Ag3InGa2Se6 (I-4) (at 300 K) was studied in r²SCAN+rVV10, where its frequency below which phonons contribute 50% of κ_L in 100 nm grains equals 35 cm^-1 and its frequency below which phonons contribute 90% of κ_L in 100 nm grains equals 95 cm^-1.

Within DFT-r2SCAN, Al₄SnS₇ (Pmn2₁) (at T = 300 K) is found to have a frequency below which phonons contribute 50% of κ_L in 100 nm grains of 57 cm^-1 and a frequency below which phonons contribute 90% of κ_L in 100 nm grains of 189 cm^-1.

AuP (Imma) (at T = 600 K) was studied in DFT-r2SCAN, where its frequency below which phonons contribute 50% of κ_L in 100 nm grains equals 67 cm^-1 and its frequency below which phonons contribute 90% of κ_L in 100 nm grains equals 223 cm^-1.

SrHfO3 (R-3) (at 300 K) was studied in DFT-r2SCAN, where its frequency below which phonons contribute 50% of κ_L in 100 nm grains equals 67 cm^-1 and its frequency below which phonons contribute 90% of κ_L in 100 nm grains equals 164 cm^-1.

Within DFT-r2SCAN, CaCu₃Ga₂Sb₂O₁₂ (Pn-3) (at T = 300 K) is found to have a frequency below which phonons contribute 50% of κ_L in 100 nm grains of 88 cm^-1 and a frequency below which phonons contribute 90% of κ_L in 100 nm grains of 209 cm^-1.

Li₅NCl₂ (R-3m) (at T = 300 K) was studied in DFT-r2SCAN, where its frequency below which phonons contribute 50% of κ_L in 100 nm grains equals 114 cm^-1 and its frequency below which phonons contribute 90% of κ_L in 100 nm grains equals 276 cm^-1.

Within DFT-r2SCAN, Na₂Cu₂Si₄O₁₁ (P-1) (at T = 600 K) is found to have a frequency below which phonons contribute 50% of κ_L in 100 nm grains of 84 cm^-1 and a frequency below which phonons contribute 90% of κ_L in 100 nm grains of 478 cm^-1.

Within DFT-r2SCAN, CuAu-ordered copper aluminum sulfide (at T = 300 K) is found to have a frequency below which phonons contribute 50% of κ_L in 100 nm grains of 80 cm^-1 and a frequency below which phonons contribute 90% of κ_L in 100 nm grains of 195 cm^-1.